DFT results

When SnHf3O8 [P2] is calculated with r²SCAN, the density is 8.90 g/cm³, the energy above competing phases is 34 meV/atom and the cohesive energy is 7.04 eV/atom. We ran r²SCAN on ZnSi2CN2 [I-4m2] and found that its density is 4.36 g/cm³, its energy above competing phases is 138 meV/atom and its cohesive energy is 5.33 eV/atom. We ran r2SCAN+rVV10 on MgBi2O4 [P42/mbc] and found that its density is 7.60 g/cm³, its energy above competing phases is 23 meV/atom and its cohesive energy is 4.42 eV/atom. We ran r²SCAN on Na7CN2 [C2/m] and found that its density is 1.36 g/cm³, its energy above competing phases is 13 meV/atom, its cohesive energy is 2.75 eV/atom and its states at Fermi level is 0.22 per eV per atom. When delafossite copper indium oxide [R-3m] is calculated with r2SCAN+U, the density is 6.37 g/cm³ and the energy above competing phases is 10 meV/atom. When Au7Mn [Fm-3m] is calculated with r²SCAN, the density is 17.13 g/cm³, the energy above competing phases is 43 meV/atom and the cohesive energy is 3.48 eV/atom. We ran r2SCAN+U on MoFe2O6 [Pbcn] and found that its density is 5.32 g/cm³ and its energy above competing phases is 36 meV/atom. We ran r²SCAN on Be2Si5N8 [Pmn21] and found that its density is 3.27 g/cm³, its energy above competing phases is 84 meV/atom and its cohesive energy is 5.88 eV/atom.